Simulation summary

formula & symmetry & system & method & remark & result \\
\hline
MnNiSe$_3$(10$\bar{1}$1) surface & R$\bar{3}$, rhombohedral & 10.1 Å film & rMS-RPBEl & doubtful & work function 5.04 eV \\
TaSn2 & Fddd & (010) surface, 7.3 Å film & HSE & - & calculated band gap 0.00 eV \\
SrHN(001) surface & Cmcm, orthorhombic & 13.6 Å film & r²SCAN & - & calculated band gap 1.60 eV \\
O'3-NaNiO$_2$(100) surface & C2/m, monoclinic & 10.0 Å film & r²SCAN & - & ionization energy 5.83 eV \\
Ta4W3Mo4 & C2/m & (110) surface, 8.9 Å film & EAM (force field) & - & surface energy 2.38 J/m2 \\
Sr2Au3Ag & Cm & neutral Au vacancy (site 3 of 3), 24-atom cell & r²SCAN+SOC & - & density of states within about 0.4 eV of the Fermi level 0.327 states/eV per atom \\
Ca$_3$PdNi(010) surface & P2$_1$/m, monoclinic & 6.2 Å film & r²SCAN & - & surface energy 0.75 J/m2 \\
B2 TiRu(110) surface & Pm$\bar{3}$m, cubic & 8.6 Å film & LDA & - & density of states within about 0.2 eV of the Fermi level 0.742 states/eV per atom \\
MnS$_6$F$_2$ & C2/m, monoclinic & 2D slab, 1 layer & PBEsol+SOC & not the ground state & electron affinity 4.05 eV \\
BaIr(11$\bar{2}$0) surface & P6$_3$/mmc, hexagonal & 5.3 Å film & r²SCAN & - & surface energy 0.56 J/m2 \\
SrAl$_4$Ga$_2$ & Pmm2, orthorhombic & - & GGA-PBEsol & - & volume 21.1 Å³/atom \\
La$_2$BiO$_2$ & Fmmm, orthorhombic & - & PET-OMat-S (machine-learned potential) & - & volume 23.9 Å³/atom \\